First-principles data

compound	space group	system	functional	remark	result
diamond cubic Si	Fd-3m	I on Si's site, charge +1	r²SCAN + T-matrix	not checked against measurements; rough, as its electronic state depends on the k-points	lowest frequency of resonant phonon scattering, identified from phase shifts, sharp or broad 2.1 THz
bare hexagonal La2O3(0001)	-	C atom (in C5H7O2; bonded to O and 2 C; one of 2 alike) of reacted acetylacetone (enol) (split into C5H7O2 (on La) and H (on O)), coverage 0.83 per nm²	r²SCAN ΔSCF on r²SCAN+rVV10 geometries	not checked against measurements; other products may be lower; a little less sure, as it converged slowly	carbon 1s core-level binding-energy shift relative to C bonded to O and 2 C in gaseous Hacac, C-O 1.25 Å, C-C 1.43 to 1.50 Å -1.18 eV; final-state (screening) part of the C 1s shift (relative to C bonded to O and 2 C in gaseous Hacac, C-O 1.25 Å, C-C 1.43 to 1.50 Å) -1.42 eV
am-In₂O₃	-	O atom (of those within 4 Å) whose 1s level changes most at an O vacancy (charge 0)	LAK with a full core hole on r²SCAN geometries	such values missed their lab check; a learned potential made the glass; most sites may ionize in a larger cell; some sites aren't minima in HSE06; some sites include a lasting rearrangement of the glass	average defect-induced shift in the oxygen K-edge absorption onset over 21 sites, each referenced to the same atom without the defect -0.31 eV; chemical shift of the O K absorption edge onset relative to the same atom with no defect (bottom of the range over 21 sites) -0.83 eV; defect-induced shift of the O K-edge XAS onset for the same atom (highest of 21 sites) 0.35 eV; 1σ width of the distribution of O K-edge absorption onset shifts over 21 sites 0.31 eV; per-atom defect-induced shift of the O K-edge onset, averaged over the 8 O sites coordinated by 3 In -0.33 eV; per-atom defect-induced shift of the O K-edge onset, averaged over the 13 O sites coordinated by 4 In -0.30 eV
splitting of adsorbed SiH₃ into adsorbed SiH₂ and one hydrogen adatom on the silicon-terminated (210) face of HfSi (axis lengths b < c < a)	-	-	harmonic transition-state theory on RPBE//rev-vdW-DF2	-	log10(k_1/s⁻¹), forward step, T = 200 °C 11.0; log10(k_1/s⁻¹), forward step, T = 300 °C 11.4; log10(k_1/s⁻¹), forward step, T = 400 °C 11.6; log10(k_rev/s⁻¹) at 300 °C, per site at unit coverages 11.5
hydroxylated (1̄11) surface of monoclinic HfO₂ with 2.3 terminal OH/nm² and 2.3 bridging OH/nm²	-	band of the twist of CH2 bonded to C and Ga (mixed with the rock of CH3 bonded to C; the lower in wavenumber of 2 such; one mode per cell) at the reacting site after the step O-H* + GaEt3 → O-GaEt2* + C2H6, cell area 1.3 nm²	DFT (PBEsol)	not checked against measurements; the product may have lower forms; rough, from few k-points	I_IR per cell (in-plane, x + y) 2.4 km/mol
reaction MoO2(acac)2* → MoO(acac)2* + O* on Mo(321) precovered with 5.4 CO per nm²	-	1.67 nm² cell, acac: acetylacetonate	r²SCAN+rVV10//rev-vdW-DF2	the same calculation in rev-vdW-DF2 missed its lab check on clean surfaces' barriers; the surface itself rearranges; the layer rearranges into a higher form than its reference, and a lower one may exist	reaction barrier measured from the adsorbed reactant 0.58 eV; E_a,app (from the gas-phase reactant) -4.88 eV
GaP	-	Cu_{Ga} center, μ_tot(q = 0) = 2 μB, μ_tot(q = -1) = 1 μB	HSE06 hybrid DFT	such energies were too low in their lab check	vertical PL energy, conduction band electron captured by the defect at q = 0 1.82 eV; vertical absorption energy for exciting an electron from the defect at charge -1 to the conduction band 2.04 eV; vertical emission energy for radiative capture of a hole by the defect in charge state -1 0.22 eV; vertical valence-band-to-defect transition energy, initial charge 0 0.44 eV
amorphous In-Ga-Zn-O (In:Ga:Zn = 10:1:1)	-	O atom (bonded to 3 In at 2.08 to 2.14 Å), melt-quench model no. 6, without defects	LAK on r²SCAN geometries	such values missed their lab check; a learned potential made the glass; the sign means little, as η is near 1	¹⁷O quadrupolar coupling constant C_Q -4.88 MHz